{"formula": "Hf4TiCN4", "sg": "R3m", "xc": "SevenNet-0 (machine-learned potential)", "lowest optical phonon at the zone centre (negative if imaginary) [cm⁻¹]": 67.58}